First-principles data

Formula	Symmetry	Case	Theory	Remark	Result
orthorhombic Mn4OF6	Ccce	-	PBE+U	-	magnetic moment per atom 0.0 μB per atom
tetragonal PdAgCu2	P4/mmm	-	DFT (PBE)	doubtful	mean magnitude of the group velocity on the Fermi surface 8.249 10⁵ m/s
rhombohedral Ba2ZnB6O12	R-3	-	DFT (PBE)	-	theoretical density 3.921 g/cm^3; average nearest-neighbour interatomic distance 1.533 angstrom; lattice parameter a 7.154 angstrom; c-axis length 17.11 angstrom; ⟨d⟩ from the Zn site to its 6 NNs 2.183 angstrom
trigonal Cu2Al3	P-3m1	biaxial ε∥ = -1.6%, (0001) plane	DFT (PBE)	-	near-Fermi-level density of states (DOS, window half-width ≈ 0.2 eV) 0.258 states/eV per atom; strain energy per atom 6.036 meV/atom; mean in-plane stress σ∥ (positive = tensile) -4.139 GPa